Calculated properties

Within r²SCAN, As1 Co1 S1 (Pmn2₁) is found to have a field gradient Vzz (Co) of 1.40 ×10²¹ V/m², a field gradient's asymmetry (Co) of 0.96, a quadrupole coupling size (Co) of 14.2 MHz, a highest NQR line (Co) of 2.74 MHz, a field gradient Vzz (As) of 25.0 ×10²¹ V/m² and a field gradient's asymmetry (As) of 0.08.
C₂₀H₁₆Br₂CuN₈O₈ (P1̄) was studied in HSE06, where its calculated least direct gap equals 3.02 eV.
Within r²SCAN, Am3 Ga1 Mn1 S7 (P6₃) is found to have a quadrupole coupling size (Ga) of 1.95 MHz and a highest NQR line (Ga) of 0.977 MHz.
Within r²SCAN, Zr2Ni9Sn (P4/mmm) is found to have an energy of formation of -0.32 eV/atom.
Within r²SCAN, Cu1 Sb2 (Pnnm) is found to have a reflectance (450 nm) of 71 %, a reflectance (550 nm) of 73 %, a reflectance (633 nm) of 74 % and a reflectance (650 nm) of 75 %.
Within r²SCAN, Ga1 Rh1 Ti2 (F4̄3m) is found to have a reflectance (450 nm) of 56 %, a reflectance (550 nm) of 58 %, a reflectance (633 nm) of 56 % and a reflectance (650 nm) of 55 %.
La2 P3 Rh4 (I4̄m2) was studied in r²SCAN, where its shear modulus equals 63.8 GPa, its Young's modulus equals 168 GPa, its Poisson ratio equals 0.32, its density equals 8.05 g/cm³, its hydrostatic bulk modulus equals 156 GPa and its universal anisotropy index equals 0.14.
Within r²SCAN, S1 Sc1 Se1 (P2₁) is found to have a reflectance (450 nm) of 36 %, a reflectance (550 nm) of 29 %, a reflectance (633 nm) of 23 % and a reflectance (650 nm) of 23 %.
Within r²SCAN, recoil-free γ-ray resonance absorption by iridium-193 in Ge1 Ir3 Sr2 (R3̄m) is found to have an isomer shift against Ir metal (Ir) of 0.42 mm/s.
Within r2SCAN+U, Fe3V2P6O24Te (P1) is found to have an electrons per atom (filled shells, Fe 3d) of 5.6, a band centre from the valence band top (filled shells, Fe 3d) of -7.61 eV, an electrons per atom (filled shells, V 3d) of 3.2, a band centre from the valence band top (filled shells, V 3d) of -1.97 eV, an electrons per atom (filled shells, P 3p) of 1.0 and a band centre from the valence band top (filled shells, P 3p) of -7.13 eV.
Ru4 Sn6 Sr1 (I4̄2m) was studied in r²SCAN, where its energy of formation equals -0.27 eV/atom.
rock salt TbTe was studied in r2SCAN+rVV10, where its mean Bader basin volume (Tb) equals 18.9 Å³ and its mean Bader basin volume (Te) equals 38.8 Å³.
Within r²SCAN, Al1 Au1 Sc1 (P6̄2m) is found to have a quadrupole coupling size (Al) of 3.03 MHz and a highest NQR line (Al) of 0.875 MHz.
Within r²SCAN, La3MnC3 (Cmcm) is found to have a net moment of 0.00 μB/atom.
Within r²SCAN, Au1 Ni1 Pt1 Zn3 Zr3 (P6̄) is found to have a nearest neighbours (Ni–Zn) of 2.57 Å, a nearest neighbours (Au–Zn) of 2.61 Å, a nearest neighbours (Pt–Zn) of 2.66 Å and a nearest neighbours (Zr–Ni) of 2.73 Å.
C₅H₆N₂O₅ (P1̄) was studied in r2SCAN+rVV10, where its elastic constant (C44) equals 17.6 GPa, its elastic constant (C55) equals 20.2 GPa, its elastic constant (C66) equals 19.2 GPa, its elastic constant (C14) equals -8.6 GPa, its elastic constant (C15) equals -2.0 GPa and its elastic constant (C16) equals -14.3 GPa.
Within r2SCAN+U+rVV10, Cr1 F8 In2 Ti1 (P1̄) is found to have an electrons per atom (filled shells, Ti 3d) of 1.9, a band centre from the valence band top (filled shells, Ti 3d) of -3.54 eV, an electrons per atom (filled shells, F 2p) of 5.6 and a band centre from the valence band top (filled shells, F 2p) of -5.72 eV.
La3 Nb1 O4 S3 (Pna2₁) was studied in r²SCAN, where its electron density of states mass equals 14 m_e, its effective density of conduction states at 300 K equals 1.3e+21 per cm³, its distance to the next conduction band equals 0.00 eV, its hole mass equals 2.6 m_e, its hole density of states mass equals 3.5 m_e and its effective density of valence states at 300 K equals 1.6e+20 per cm³.
Ho3 Na4 Se8 Tm1 (R3̄m) was studied in r2SCAN+rVV10, where its energy of formation equals -1.99 eV/atom.
Ba3 Ga3 Sr1 (P6₃/mmc) was studied in r²SCAN, where its interband ε2 (0.5 eV) equals 23, its interband ε2 (0.75 eV) equals 20, its interband ε2 (1 eV) equals 19, its interband ε2 (1.25 eV) equals 19, its interband ε2 (1.5 eV) equals 19 and its interband ε2 (2 eV) equals 18.
Within r2SCAN+rVV10, Bi2 Br6 Cl3 Cs3 (P3̄m1) is found to have a hole mass (in the ab plane) of 2.4 m_e and a hole mass (along c) of 0.60 m_e.
Mn1 S3 Sb1 (Pnma) was studied in r2SCAN+rVV10, where its sizes of spin moments (with spin-orbit coupling, Mn) equals 3.54 μB.
Within r2SCAN+rVV10, Ca6 Se8 Y1 (Fm3̄m) is found to have a colour CIELAB (L*) of 44, a colour CIELAB (a*) of -2, a colour CIELAB (b*) of -7 and a colour CIELAB (C*) of 7.
NbCuGeSi (P4/nmm) was studied in r²SCAN, where its reflectance (450 nm) equals 54 %, its reflectance (550 nm) equals 53 %, its reflectance (633 nm) equals 55 % and its reflectance (650 nm) equals 54 %.
Within r²SCAN, recoil-free γ-ray resonance absorption by tin-119 in Ba1 Ru1 Sn4 (I4/mcm) is found to have an isomer shift against CaSnO3 or SnO2 (Sn) of 2.23 mm/s, a quadrupole splitting (Sn) of -1.36 mm/s, a field gradient Vzz (Sn) of 16.0 ×10²¹ V/m² and a field gradient's asymmetry (Sn) of 0.38.
Within r²SCAN, As1 Eu1 Li1 S3 (P2₁/c) is found to have an elastic constant (C44) of 29.3 GPa, an elastic constant (C55) of 23.0 GPa, an elastic constant (C66) of 22.7 GPa, an elastic constant (C15) of 13.1 GPa, an elastic constant (C25) of 2.5 GPa and an elastic constant (C35) of 3.5 GPa.
Within HSE06, Al1 Na3 S3 (P2₁/c) is found to have a calculated least direct gap of 4.07 eV and a calculated band gap with spin-orbit coupling of 4.07 eV.
Within r2SCAN+rVV10, recoil-free γ-ray resonance absorption by gadolinium-155 in Gd2 I5 (P2₁/m) is found to have a mean isomer shift against a source in SmPd3 of 0.65 mm/s.
Within r²SCAN, Fe1 Rh6 Zn5 (Immm) is found to have a mean Bader charge (Fe) of 0.77 e, a mean Bader charge (Rh) of -0.50 e and a mean Bader charge (Zn) of 0.45 e.
Bi2 S5 Sn2 (P3̄m1) was studied in r2SCAN+rVV10 shifted to the HSE06 gap, where its refractive index at 589 nm (across c) equals 4.80 and its refractive index at 589 nm (along c) equals 4.28.
Within r²SCAN, Er1 Mg1 Sn1 (I4/mmm) is found to have a states at Fermi level with spin-orbit coupling of 0.31 per eV per atom.
Ga3 Ni2 Rh1 (P4/mmm) was studied in r²SCAN, where its electrons per atom (filled shells, Ni 3d) equals 8.9, its band centre from the Fermi level (filled shells, Ni 3d) equals -2.20 eV, its electrons per atom (filled shells, Rh 4d) equals 8.4, its band centre from the Fermi level (filled shells, Rh 4d) equals -3.15 eV, its electrons per atom (filled shells, Ga 4s) equals 1.0 and its band centre from the Fermi level (filled shells, Ga 4s) equals -8.02 eV.